DFT results

| compound | symmetry | case | method | resistivity ρ at 300 K [μΩ cm] | experiment |
|---|---|---|---|---|---|
| LaAg$_{2}$Ga$_{2}$ | I4/mmm, no. 139 | - | PBEsol | 20.0 | - |
| Ti4AgSiN2 | P-6m2 | - | PBEsol | 28.2 | - |
| SrCa$_{2}$Au$_{3}$ | P4/mmm, no. 123 | in the SrCa$_{2}$Zn$_{3}$ lattice | PBEsol | 16.5 | - |
| CaAlIn | I4/mmm, no. 139 | - | r²SCAN | 25.2 | - |
| Pt3Mg | Pm-3m | - | r²SCAN | 13.4 | - |
| Sc3InO | Pmmm | - | r²SCAN | 29.8 | - |
| Hf$_{3}$TiC$_{2}$Ge$_{2}$ | P3m1, no. 156 | - | r²SCAN | 28.3 | - |
| ZnAg | R$\bar{3}$m, no. 166 | - | r²SCAN | 5.8 | ZnAg (phase not stated): resistivity = 6.2 μΩ cm (298 K) |
| MgSc$_{2}$Se | R$\bar{3}$m, no. 166 | - | r²SCAN | 39.2 | - |
| ZrIr$_{2}$Ni | P4/mmm, no. 123 | - | r²SCAN | 12.6 | - |
| BaPt$_{2}$As$_{2}$ | I4/mmm, no. 139 | - | r²SCAN | 22.6 | - |
| ZrMoN$_{2}$ | Amm2, no. 38 | - | PBEsol | 39.5 | - |
| TaAu | P4/mmm, no. 123 | in the TaPt lattice | r²SCAN | 10.1 | - |
| CaPtSiGe$_{2}$ | I4mm, no. 107 | - | r²SCAN | 22.6 | - |
| V$_{2}$GaN | R$\bar{3}$m, no. 166 | - | r²SCAN | 37.4 | - |
| MgLaPd$_{2}$Ge | I$\bar{4}$m2, no. 119 | - | PBEsol | 61.1 | - |
| TaW$_{4}$N$_{5}$ | Amm2, no. 38 | - | r²SCAN | 47.7 | - |
| TaPd2 | Immm | - | PBEsol | 13.9 | - |
| WMo$_{3}$N$_{4}$ | Pmm2, no. 25 | - | PBEsol | 26.5 | - |
| Ta4GaInC2 | P-6m2 | - | r²SCAN | 23.2 | - |
| C15 ZrCo2 | Fd-3m | +1.6% uniaxial strain along [001] | PBEsol | 44.0 | - |
| HfZr$_{2}$TiN$_{4}$ | Pmm2, no. 25 | - | PBEsol | 17.5 | - |
| BaCuSi2 | R-3m | - | r²SCAN | 35.5 | - |
| Sc$_{4}$Zr | I4/m, no. 87 | - | PBEsol | 69.3 | - |